Computed values

formula	case	theory	remark	result
SiF on the Si-terminated (111) surface of CoSi₂	-	rev-vdW-DF2	-	net Bader charge of the adsorbate 0.16 e; ΔWF on adsorption, 1.12 nm² per adsorbate 0.11 eV; top harmonic vibrational frequency of the adsorbed species 824 1/cm
SiH₂I₂ adsorbed on TiN(111) with a full monolayer of NH at the next N lattice sites	non-dissociative adsorption, θ = 1.08 nm⁻²	r²SCAN+rVV10	an idealized termination; at best metastable, as a reacted form is lower in r2SCAN+rVV10	net Bader charge of the adsorbate 0.01 e; adsorbate-induced work function change 0.13 eV
MeCHO adsorbed on bare Cu(111)	non-dissociative adsorption, θ = 1.14 nm⁻²	r²SCAN+rVV10	-	net Bader charge of the adsorbate 0.00 e; adsorbate-induced work function change -1.37 eV
SF₆ adsorbed on Ru(0001) precovered with 1 ML H in fcc hollows	non-dissociative adsorption, θ = 0.99 nm⁻²	r²SCAN+rVV10	-	net Bader charge of the adsorbate -0.03 e; adsorbate-induced work function change -0.07 eV
SiO* on Si-terminated tetragonal MoSi₂(112) with O* preadsorbed at 14.5 nm⁻²	1.24 nm² of surface per periodic cell	rev-vdW-DF2	the surface itself rearranges; the layer rearranges into a higher form than its reference, and a lower one may exist; the layer has a lower arrangement that the search missed; may include a further rebuilding of the surface	net Bader charge of the adsorbate -0.89 e; change in work function due to adsorption -0.03 eV; top harmonic vibrational frequency of the adsorbed species 765 1/cm
TaCl5 adsorbed on α-cristobalite SiO2(101) with 2.4 OSiMe3 and 2.4 OH per nm²	coverage 0.61 per nm², intact	r²SCAN+rVV10	distant slab atoms move, so it may depend on the cell's size; one of several forms of this termination	net Bader charge of the adsorbate -0.05 e; vacuum level shift ΔE_vac due to adsorption 0.40 eV
Mo(N(CH3)2)4 adsorbed on Mo(110) precovered with 11.4 H per nm²	1.75 nm² cell	rev-vdW-DF2	-	net Bader charge of the adsorbate -0.31 e; change in work function due to adsorption -1.39 eV; top harmonic vibrational frequency of the adsorbed species 3111 1/cm
CH₃CH(CH₃)NC(CH₃)NC(CH₂)CH₃ on Al-terminated θ-CuAl₂(001)	-	rev-vdW-DF2	-	net Bader charge of the adsorbate -2.44 e; ΔWF on adsorption, 1.83 nm² per adsorbate -0.52 eV; top harmonic vibrational frequency of the adsorbed species 3042 1/cm
CH4 adsorbed on amorphous Al2O3 with 7.2 F per nm²	coverage 0.90 per nm², intact	r²SCAN+rVV10	one small patch, and a learned potential made the glass; the surface is metastable, as it has a lower form	net Bader charge of the adsorbate 0.02 e; vacuum level shift ΔE_vac due to adsorption -0.32 eV
SiH3(NMe2) adsorbed on β-Si3N4(0001) with 6.0 F and 6.0 NH per nm²	non-dissociative adsorption, θ = 0.67 nm⁻²	r²SCAN+rVV10	-	net Bader charge of the adsorbate 0.05 e; vacuum level shift ΔE_vac due to adsorption -0.15 eV
C₂H₄ adsorption complex on Si₀.₅Ge₀.₅(100)-(2x1) at an chlorine coverage of one atom per dimer atom	non-dissociative adsorption, θ = 0.82 nm⁻²	r²SCAN+rVV10	one random arrangement of the alloy; at best metastable, as a reacted form is lower in r2SCAN+rVV10	net Bader charge of the adsorbate 0.00 e; vacuum level shift ΔE_vac due to adsorption -0.04 eV
PH₃ adsorbed on AlN(0001) with NH₂ on 3/4 of the top Al atoms and NH₃ on the remaining 1/4	non-dissociative adsorption, θ = 1.00 nm⁻²	r²SCAN+rVV10	the slab has an unscreened polarization field	net Bader charge of the adsorbate 0.00 e; vacuum level shift ΔE_vac due to adsorption -0.01 eV
SiH2 adsorbed on Si-terminated C54-TiSi2(111)	-	rev-vdW-DF2	-	net Bader charge of the adsorbate -0.10 e; ΔWF on adsorption, 1.36 nm² per adsorbate -0.06 eV; top harmonic vibrational frequency of the adsorbed species 2104 1/cm
fluorinated m-HfO₂(1̄11) (18.3 F/nm²) with adsorbed H₂O₂	non-dissociative adsorption, θ = 0.76 nm⁻²	r²SCAN+rVV10	the surface is metastable, as it has a lower form; a bond of the surface opens	net Bader charge of the adsorbate 0.07 e; vacuum level shift ΔE_vac due to adsorption -0.38 eV
cyclo-CCCH₂CCCHCHCH_ads at the Al/Ir-terminated IrAl(110) surface	-	rev-vdW-DF2	-	net Bader charge of the adsorbate -1.91 e; ΔWF on adsorption, 1.02 nm² per adsorbate -0.85 eV; top harmonic vibrational frequency of the adsorbed species 3068 1/cm
AlH[CH3C(NCH3)2] adsorbate on the (0001) facet of Co	Me-amd: N,N'-dimethylacetamidinate	rev-vdW-DF2	-	net Bader charge of the adsorbate 0.74 e; ΔWF on adsorption, 0.85 nm² per adsorbate -1.81 eV; top harmonic vibrational frequency of the adsorbed species 3050 1/cm